When subsurface F_i beneath Al/Sc-terminated Al3Sc(111) (energetically most favourable site 2.15–4.3 Å into the slab, at 1.1 F atoms per square nanometre) is calculated with rev-vdW-DF2, the frozen-host frequency of the lowest-lying of the three vibrational modes of the fluorine atom is 189 cm^-1, the second lowest of the three F normal-mode frequencies in a rigid host is 244 cm^-1 and the highest of the three vibrational frequencies of F (host atoms fixed) is 282 cm^-1.
We ran rev-vdW-DF2 on interstitial F in the Ir(111) subsurface (energetically most favourable site 2.15–4.3 Å into the slab, at 1.7 F atoms per square nanometre) and found that its frozen-host frequency of the lowest-lying of the three vibrational modes of the fluorine atom is 421 cm^-1, its second lowest of the three F normal-mode frequencies in a rigid host is 423 cm^-1 and its highest of the three vibrational frequencies of F (host atoms fixed) is 521 cm^-1.
When one additional F atom incorporated in an amorphous WSi2 matrix (1.73, 2.36 and 2.45 Å from nearby silicon atoms, at one cell's lowest-energy site) is calculated with DFT (r2SCAN) (remark: a learned potential made the glass), the F vib. freq. (lowest of 3, fixed host) is 244 cm^-1, the middle of the three F normal-mode frequencies in a rigid host is 286 cm^-1 and the highest of the three F vibrational frequencies with host atoms fixed is 455 cm^-1.
We ran rev-vdW-DF2 on F* on W(110) (least strongly bound atom of the F adlayer (5.3 nm⁻², 3 per cell), lowest-energy site, other adatoms remaining on the surface) and found that its frozen-host frequency of the lowest-lying of the three vibrational modes of the fluorine atom is 112 cm^-1, its second lowest of the three F normal-mode frequencies in a rigid host is 212 cm^-1 and its highest of the three vibrational frequencies of F (host atoms fixed) is 408 cm^-1.
We ran DFT (r2SCAN) on an extra F atom in amorphous Ta2N (in one cell, at the most stable site, with nearby atoms Ta 2.14, Ta 2.16, Ta 2.21 Å away) (remark: a most stable site has a host atom moved to another place, and a lower one may have been missed; a learned potential made the glass) and found that its F vib. freq. (lowest of 3, fixed host) is 248 cm^-1, its middle of the three F normal-mode frequencies in a rigid host is 341 cm^-1 and its highest of the three F vibrational frequencies with host atoms fixed is 410 cm^-1.
When the transition state for diffusion of F into the Si-terminated C54-TiSi2(111) surface (axes a < b < c, the most weakly bound atom of an adsorbed layer of 4.4 F atoms/nm² (3 per cell), with the others left on the surface, between its most stable site up to 2.15 Å deep and that 2.15 to 4.3 Å deep) is calculated with rev-vdW-DF2 (remark: the clean surface is partly reconstructed), the lower of the two F vibrational frequencies perpendicular to the path (host atoms fixed) is 269 cm^-1 and the F vibrational frequency (higher of two transverse modes, frozen lattice) is 355 cm^-1.
We ran rev-vdW-DF2 on the transition state for diffusion of F into the Al(111) surface (2.0 F atoms/nm², between its most stable site on the surface and that up to 2.15 Å deep) and found that its lower of the two F vibrational frequencies perpendicular to the path (host atoms fixed) is 183 cm^-1 and its F vibrational frequency (higher of two transverse modes, frozen lattice) is 184 cm^-1.
When F* on Pt(111) (F at 2.1 at./nm², strongest binding site) is calculated with rev-vdW-DF2, the frozen-host frequency of the lowest-lying of the three vibrational modes of the fluorine atom is 78 cm^-1, the second lowest of the three F normal-mode frequencies in a rigid host is 84 cm^-1 and the highest of the three vibrational frequencies of F (host atoms fixed) is 488 cm^-1.
When interstitial F in the subsurface of Si-terminated tetragonal WSi2(112) (energetically most favourable site 2.15–4.3 Å into the slab, at 1.2 F atoms per square nanometre) is calculated with rev-vdW-DF2 (remark: metastable, as a structure with a displaced host atom lies lower), the frozen-host frequency of the lowest-lying of the three vibrational modes of the fluorine atom is 335 cm^-1, the second lowest of the three F normal-mode frequencies in a rigid host is 367 cm^-1 and the highest of the three vibrational frequencies of F (host atoms fixed) is 383 cm^-1.
We ran rev-vdW-DF2 on interstitial F in the subsurface of Si-terminated CoSi2(111) (fluorine overlayer of 10.1 atoms/nm² (5 per cell), most loosely bound atom at its most stable interstitial site within a depth of 2.58 Å, others left adsorbed) (remark: a whole plane shifted sideways, so it may depend on the slab's size; metastable, as a structure with a displaced host atom lies lower) and found that its frozen-host frequency of the lowest-lying of the three vibrational modes of the fluorine atom is 177 cm^-1, its second lowest of the three F normal-mode frequencies in a rigid host is 307 cm^-1 and its highest of the three vibrational frequencies of F (host atoms fixed) is 466 cm^-1.
We ran DFT (r2SCAN) on an extra F atom in amorphous Mo2C (in one cell, at the most stable site, with nearby atoms Mo 2.11, Mo 2.12, Mo 2.19, Mo 2.26 Å away) (remark: a learned potential made the glass) and found that its F vib. freq. (lowest of 3, fixed host) is 267 cm^-1, its middle of the three F normal-mode frequencies in a rigid host is 430 cm^-1 and its highest of the three F vibrational frequencies with host atoms fixed is 467 cm^-1.
We ran rev-vdW-DF2 on an adatom of fluorine on the NiSi(111) surface terminated by a mixed nickel–silicon layer (axes b < a < c, the most weakly bound atom of an adsorbed layer of 10.4 F atoms/nm² (8 per cell), with the others left on the surface, most stable site) (remark: metastable, as a structure with a displaced host atom lies lower) and found that its frozen-host frequency of the lowest-lying of the three vibrational modes of the fluorine atom is 120 cm^-1, its second lowest of the three F normal-mode frequencies in a rigid host is 168 cm^-1 and its highest of the three vibrational frequencies of F (host atoms fixed) is 611 cm^-1.
We ran rev-vdW-DF2 on F* on Rh(111) (F at 1.8 at./nm², strongest binding site) and found that its frozen-host frequency of the lowest-lying of the three vibrational modes of the fluorine atom is 106 cm^-1, its second lowest of the three F normal-mode frequencies in a rigid host is 108 cm^-1 and its highest of the three vibrational frequencies of F (host atoms fixed) is 325 cm^-1.
When F* on Ru(0001) (least strongly bound atom of the F adlayer (10.5 nm⁻², 6 per cell), lowest-energy site, other adatoms remaining on the surface) is calculated with rev-vdW-DF2, the frozen-host frequency of the lowest-lying of the three vibrational modes of the fluorine atom is 141 cm^-1, the second lowest of the three F normal-mode frequencies in a rigid host is 170 cm^-1 and the highest of the three vibrational frequencies of F (host atoms fixed) is 345 cm^-1.
We ran rev-vdW-DF2 on subsurface F_i beneath Al/Ni-terminated NiAl(110) (energetically most favourable site up to 2.15 Å into the slab, at 1.4 F atoms per square nanometre) and found that its frozen-host frequency of the lowest-lying of the three vibrational modes of the fluorine atom is 214 cm^-1, its second lowest of the three F normal-mode frequencies in a rigid host is 264 cm^-1 and its highest of the three vibrational frequencies of F (host atoms fixed) is 394 cm^-1.
We ran rev-vdW-DF2 on interstitial F in the subsurface of Al-terminated θ-CuAl2(001) (fluorine overlayer of 5.5 atoms/nm² (4 per cell), most loosely bound atom at its most stable interstitial site within a depth of 2.15 Å, others left adsorbed) and found that its frozen-host frequency of the lowest-lying of the three vibrational modes of the fluorine atom is 205 cm^-1, its second lowest of the three F normal-mode frequencies in a rigid host is 231 cm^-1 and its highest of the three vibrational frequencies of F (host atoms fixed) is 481 cm^-1.
We ran rev-vdW-DF2 on subsurface F_i beneath Al/Ir-terminated IrAl(110) (energetically most favourable site up to 2.15 Å into the slab, at 2.0 F atoms per square nanometre) (remark: a whole plane shifted sideways, so it may depend on the slab's size) and found that its frozen-host frequency of the lowest-lying of the three vibrational modes of the fluorine atom is 291 cm^-1, its second lowest of the three F normal-mode frequencies in a rigid host is 323 cm^-1 and its highest of the three vibrational frequencies of F (host atoms fixed) is 363 cm^-1.